First-principles data

With r2SCAN, we obtain for RuWNbC3 [Cm, No. 8] a bulk resistivity at room temperature of 45.0 μΩ·cm.